Calculated properties

## cubic Ni1 Sn1 Th1 in No. 216, (100) surface, spin-restricted
r²SCAN+rVV10 results
remark: may be polar
surface energy σ: 1.54 J/m^2

## tetragonal Ag1 Hg2 In1 S4 in No. 121, (001) surface
r²SCAN+rVV10 results
surface energy σ: 0.30 J/m^2

## BeCdSn2As4 in I-4, (110) surface
r²SCAN+rVV10 results
surface energy σ: 0.79 J/m^2

## hexagonal Al1 Fe3 Nb2 in No. 194, (21-30) surface
r2SCAN meta-GGA results
surface energy σ: 2.63 J/m^2

## orthorhombic Au1 Ba1 in No. 62, (101) surface
r2SCAN meta-GGA results
surface energy σ: 0.50 J/m^2

## tetragonal O4 Ti1 Zn2 in No. 95, (110) surface
r2SCAN meta-GGA results
surface energy σ: 1.07 J/m^2

## hexagonal Nb1 S2 in No. 194, (0001) surface
r²SCAN+rVV10 results
surface energy σ: 0.22 J/m^2

## orthorhombic Gd3 Pt4 Zn4 in No. 71, (114) surface
r2SCAN meta-GGA results
surface energy σ: 1.20 J/m^2

## monoclinic Al3 B1 N4 in No. 8, (010) surface
r2SCAN meta-GGA results
surface energy σ: 1.91 J/m^2

## InVCl3 in P63cm, (41-50) surface
r²SCAN+rVV10 results
surface energy σ: 0.20 J/m^2

## tetragonal B4 Ca2 Co1 Ru3 in No. 115, (001) surface, spin-restricted
r2SCAN meta-GGA results
surface energy σ: 1.16 J/m^2

## monoclinic B8 Cu1 P8 Si15 in No. 5, (001) surface
r2SCAN meta-GGA results
surface energy σ: 1.40 J/m^2

## orthorhombic C3 Ca3 Cl2 in No. 63, (130) surface
r2SCAN meta-GGA results
surface energy σ: 0.57 J/m^2

## orthorhombic ZnSiN<sub>2</sub>, (120) surface
r2SCAN meta-GGA results
surface energy σ: 2.22 J/m^2

## triclinic Al15 Mo1 O48 Y16 in No. 2, (102) surface
r2SCAN meta-GGA results
surface energy σ: 1.64 J/m^2

## triclinic La7 N16 O8 Sb1 Ta8 in No. 1, (1-10) surface
r2SCAN meta-GGA results
surface energy σ: 1.42 J/m^2